A Ba_Hf-Vac_O pair in m-hafnium oxide was studied in hybrid DFT (HSE06), where its metastable donor level (+1/0) above Ev equals 0.68 eV and its metastable donor level (+1/0) below Ec equals 5.01 eV.